Computed values

Compound & Symmetry & System & Functional & Remark & Result \\
\hline
calcium vanadium oxide CaV$_{2}$O$_{6}$ & C2/m & -1% uniaxial strain along [010] & r²SCAN & - & maximum first-shell Ca–neighbour separation r$_{max}$ 2.351 Å; average strain perpendicular to the loading direction 0.523 % \\
CaRu$_{2}$S$_{5}$O & Cm & +1% uniaxial strain along [100] & r²SCAN & - & maximum first-shell Ca–neighbour separation r$_{max}$ 2.231 Å; average strain perpendicular to the loading direction -0.359 % \\
calcium molybdenum oxide Ca$_{2}$MoO$_{5}$ & C2 & -2.25% biaxial strain in the (001) plane & HSE & - & maximum first-shell Ca–neighbour separation r$_{max}$ 2.611 Å; out-of-plane strain ε$_{⊥}$ for the (001) orientation 1.576 % \\
Sr2CaGa2As4 & C2/m & -2.4% biaxial strain in the (001) plane & r²SCAN & - & maximum first-shell Ca–neighbour separation r$_{max}$ 3.290 Å; out-of-plane strain ε$_{⊥}$ for the (001) orientation 1.393 % \\
barium calcium titanium oxide BaCaTi$_{2}$O$_{6}$ & Amm2 & -3% biaxial strain in the (010) plane & r²SCAN & - & maximum first-shell Ca–neighbour separation r$_{max}$ 2.847 Å; out-of-plane strain ε$_{⊥}$ for the (010) orientation 1.692 % \\
Ca5MgTe5S & Cm & +0.75% biaxial strain in the (100) plane & HSE & - & maximum first-shell Ca–neighbour separation r$_{max}$ 3.332 Å; out-of-plane strain ε$_{⊥}$ for the (100) orientation -0.533 % \\
calcium iron nickel carbide Ca$_{4}$FeNi$_{2}$C$_{5}$ & C2/m & -3% biaxial strain in the (001) plane & GGA-PBEsol & not the ground state & maximum first-shell Ca–neighbour separation r$_{max}$ 3.216 Å; out-of-plane strain ε$_{⊥}$ for the (001) orientation 3.736 % \\
BaCaSr2Zn2Bi4 & Cm & +1.5% biaxial strain in the (001) plane & r²SCAN & - & maximum first-shell Ca–neighbour separation r$_{max}$ 3.409 Å; out-of-plane strain ε$_{⊥}$ for the (001) orientation -1.674 % \\